{"formula": "α-cristobalite SiO2(101) slab bearing 4.9 single silanols (≡Si-OH) per square nanometer of surface", "case": "loss peak (mostly the symmetric C-H stretch of CH3 bonded to Si) in the infrared difference spectrum (after less before, reacting groups only, field normal to the surface, 20 cm-1 line width) of the step O-SiMe3* + MoO2Cl2 → O-MoO2Cl* + SiMe3Cl (earlier: SiMe3(NMe2) binds at O-H and loses NMe2 as HNMe2), in-plane cell area of 1.6 nm²", "xc": "r2SCAN+rVV10", "remark": "such values missed their lab check in r2SCAN+rVV10; the product may have lower forms", "ν̃_harm [1/cm]": 3010}